First-principles data

alpha-Al2O3, Tc_Al, charge -1, spin 1/2, about C3 symmetry, nucleus: Al with 6 O at 1.87 to 1.98 Å, 2.65 Å from the atom with the most spin / HSE / e²qQ/h of ²⁷Al: 2.45 MHz / ηQ: 0.00 / spin density integrated over the atom's Voronoi cell: 0.007 electrons / spin-up minus spin-down s occupation in the atom's PAW sphere: -0.001 electrons / l = 1 component of the spin population in the atom's PAW sphere: -0.001 electrons / atomic d spin population ρd (PAW sphere): 0.002 electrons
w-AlN, (Sc_Al–Zr_Al) defect complex, charge 0, spin 1/2, about C1 symmetry, nucleus: Al with 4 N at 1.88 to 1.89 Å, 3.2 Å from the atom with the most spin / HSE / e²qQ/h of ²⁷Al: 1.67 MHz / ηQ: 0.47 / spin density integrated over the atom's Voronoi cell: 0.004 electrons / spin-up minus spin-down s occupation in the atom's PAW sphere: 0.002 electrons / l = 1 component of the spin population in the atom's PAW sphere: 0.001 electrons